Calculated properties

[HSE06] alpha-quartz silicon(IV) oxide in P3221, #154, Cu_i-Al_Si associate (remark: the host may rearrange around Al_Si–Cu_i(-2); the host may rearrange around Cu_i(-1)): binding energy (positive if they attract) (Fermi level at the conduction band's bottom) = -0.41 eV
[HSE06] monoclinic zirconium oxide, V_Zr-Cl_O associate (remark: Cl_O–v_Zr can rearrange into a lower defect): metastable transition level above valence band (-1/-2) = 2.39 eV, metastable transition level below conduction band (-1/-2) = 2.82 eV, metastable transition level above valence band (-2/-3) = 1.64 eV, metastable transition level below conduction band (-2/-3) = 3.56 eV
[r2SCAN with HSE06 band edges] orthorhombic Rb2Li14Pb3O14 in Immm, #71, V_Li defect, Wyckoff 16o, x = 0.23, y = 0.34, z = 0.13, most favourable growth conditions for forming this defect (remark: further charges may be stable): formation energy with Fermi level in mid gap = 1.07 eV
[r²SCAN] rhombohedral Co3Ge2(10-11) surface in R-3m, #166, terminated by CoGe over Ge: moment within spheres of topmost atoms (Co) = 1.86 μB